Calculated properties

ωB97M-V/SMD//B3LYP-D4 gives the aqueous cleavage of the In-N bond of In(OH)F(H2O)-NHIn(OH)2(H2O) (a cluster model of InN) by HF2⁻ (3 further explicit waters, etchant at 1 mol/L, a path on which the metal first binds the new group) (remark: this method missed its lab check; includes the metal's uptake of water; the metal may hold too few waters; forms with a further bridge, which can be much lower, were left out) an electronic energy ΔE of the prereaction complex referenced to the free reactants of -144.4 kJ mol⁻¹, an electronic energy ΔE of the first TS (formation of the indium-fluorine bond) with the isolated reactants as zero of -117.3 kJ mol⁻¹, an E<sub>el</sub>(INT1, bond intact, new non-water group on the metal) − E<sub>el</sub>(separated reactants) of -162.4 kJ mol⁻¹, an electronic energy change from the separated reactants to the second transition state, in which a new In–F bond is formed of -124.9 kJ mol⁻¹, an E<sub>el</sub>(INT2) − E<sub>el</sub>(separated reactants) with the bond intact and a new non-H2O ligand on the metal of -163.5 kJ mol⁻¹ and a relative electronic energy of TS3 (In-N scission, separated reactants set to zero) of -89.8 kJ mol⁻¹. ωB97M-V/SMD//B3LYP-D4 gives the aqueous cleavage of the Al-F bond of AlF2(H2O)3-F by F⁻ (3 further explicit waters, etchant at 1 mol/L, a path on which the metal first binds the new group) (remark: this method missed its lab check) an electronic energy ΔE of the prereaction complex referenced to the free reactants of -85.5 kJ mol⁻¹, an electronic energy ΔE of the first TS (formation of the aluminum-fluorine bond) with the isolated reactants as zero of -53.1 kJ mol⁻¹, an electronic energy of the intermediate (bond intact, new non-water ligand on the metal) relative to separated reactants of -99.6 kJ mol⁻¹, an electronic energy of the second transition state (Al–F bond breaking) with respect to the isolated reactants of -53.3 kJ mol⁻¹ and a ΔE<sub>el</sub>(separated reactants → product complex) of -83.9 kJ mol⁻¹. ωB97M-V/SMD//B3LYP-D4 gives the hydrolysis in aqueous acid (H<sub>3</sub>O⁺) of the silicon–oxygen bond of SiF<sub>3</sub>-OPO(OH)<sub>2</sub> (a cluster representing phosphorus-doped silica glass) (3 added explicit waters, c(etchant) = 1 mol/L, along the associative path) (remark: this method missed its lab check; probably too high, as the hydronium must stay beside the bond) an electronic energy ΔE of the prereaction complex referenced to the free reactants of -52.6 kJ mol⁻¹, an electronic energy ΔE of the first TS (formation of the silicon-oxygen bond) with the isolated reactants as zero of -52.0 kJ mol⁻¹, an electronic energy of the first intermediate (adduct) relative to the separated reactants of -68.5 kJ mol⁻¹, an electronic energy of the transition state involving 2 hydrogen transfers (TS2) referenced to the infinitely separated reactants of -57.9 kJ mol⁻¹, an electronic energy of the adduct intermediate IM2 with respect to the separated reactants of -85.2 kJ mol⁻¹ and a relative electronic energy of TS3 (Si–O scission with H transfer, separated reactants = 0) of -45.9 kJ mol⁻¹. ωB97M-V/SMD//B3LYP-D4 gives Si-H bond oxidation by H<sub>2</sub>O<sub>2</sub> in water (SiGe cluster model SiH(GeH<sub>3</sub>)F-H) (multistep oxidation in 1 M etchant with 3 extra explicit solvent waters) (remark: this method missed its lab check) an electronic energy ΔE of the prereaction complex referenced to the free reactants of -30.2 kJ mol⁻¹, an electronic energy of the first transition structure (Si–O formation accompanied by H transfer) measured from the reactants at infinite separation of -5.6 kJ mol⁻¹, an electronic energy of the adduct intermediate relative to the separated reactants of -8.5 kJ mol⁻¹, an electronic energy of the second transition state relative to the separated reactants (H-O forms, Si-H breaks and O-O breaks) of 54.4 kJ/mol and a ΔE<sub>el</sub>(separated reactants → product complex) of -480.2 kJ mol⁻¹. ωB97M-V/SMD//B3LYP-D4 predicts that the aqueous cleavage of the Si-H bond of Si(GeH3)2(SiH3)-H (a cluster model of SiGe) by OH⁻ (3 further explicit waters, etchant at 1 mol/L, associative path) (remark: this method missed its lab check) has an electronic energy ΔE of the prereaction complex referenced to the free reactants of -22.9 kJ mol⁻¹, an electronic energy ΔE of the first TS (formation of the silicon-oxygen bond) with the isolated reactants as zero of -15.6 kJ mol⁻¹, an electronic energy of the first intermediate (adduct) relative to the separated reactants of -37.5 kJ mol⁻¹, an electronic energy of the second transition state (Si–H bond breaking) with respect to the isolated reactants of 18.0 kJ mol⁻¹, an electronic energy of IM2 (bond cleaved, new group attached to the centre) with respect to the isolated reactants of 9.0 kJ mol⁻¹ and an electronic energy of TS3 (H transfer) relative to the separated reactants of 11.2 kJ mol⁻¹. ωB97M-V/SMD//B3LYP-D4 gives the aqueous cleavage of the Si-N bond of Si(OPO(OH)2)(OH)2-NHSiH3 (a cluster model of nitride in phosphoric acid) by HF with H3O⁺ (3 additional explicit water molecules, 1 M preassociated etchant, associative pathway) (remark: this method missed its lab check) an electronic energy ΔE of the prereaction complex referenced to the free reactants of -73.3 kJ mol⁻¹, an electronic energy of the first transition structure (Si–F formation accompanied by H transfer) measured from the reactants at infinite separation of -71.3 kJ mol⁻¹, an electronic energy of the adduct intermediate relative to the separated reactants of -130.5 kJ mol⁻¹, an electronic energy of the second transition state (Si–N bond breaking) with respect to the isolated reactants of -106.9 kJ mol⁻¹ and a ΔE<sub>el</sub>(separated reactants → product complex) of -152.1 kJ mol⁻¹. ωB97M-V/SMD//B3LYP-D4 predicts that the aqueous oxidation of the Si-As bond of SiH2(OH)-AsH2 (a cluster model of arsenic-doped silicon) by H2O2 (multistep oxidation in 1 M etchant with 3 extra explicit solvent waters) (remark: this method missed its lab check) has an electronic energy ΔE of the prereaction complex referenced to the free reactants of -30.8 kJ mol⁻¹, an electronic energy of the first transition structure (Si–O formation accompanied by H transfer) measured from the reactants at infinite separation of 22.1 kJ mol⁻¹, an electronic energy of the adduct intermediate relative to the separated reactants of 18.6 kJ mol⁻¹, an electronic energy of the second transition state relative to the separated reactants (As-O forms, Si-As breaks, O-O breaks and 2 H transfers) of 50.7 kJ/mol and a ΔE<sub>el</sub>(separated reactants → product complex) of -429.4 kJ mol⁻¹. ωB97M-V/SMD//B3LYP-D4 predicts that the reaction in water of the HF<sub>2</sub>⁻ anion with the silicon nitride model compound SiF<sub>3</sub>-N(SiH<sub>3</sub>)<sub>2</sub> to break the Si–N bond (3 added explicit waters, c(etchant) = 1 mol/L, along the associative path) (remark: this method missed its lab check) has an electronic energy ΔE of the prereaction complex referenced to the free reactants of -35.8 kJ mol⁻¹, an electronic energy of the first transition structure (Si–F formation accompanied by H transfer) measured from the reactants at infinite separation of -38.4 kJ mol⁻¹, an electronic energy of the first intermediate (adduct) relative to the separated reactants of -97.0 kJ mol⁻¹, an electronic energy of the second transition state relative to the separated reactants (Si-F forms and H transfer) of -68.5 kJ/mol, an electronic energy of the adduct intermediate IM2 with respect to the separated reactants of -96.7 kJ mol⁻¹ and a third transition-state electronic energy for 2 hydrogen transfers, referenced to infinitely separated reactants of -82.1 kJ mol⁻¹.